Th₂RbP₃ in P-3m1, trigonal, (01-13) face
functional: r2SCAN+rVV10
surface energy: 0.78 J m-2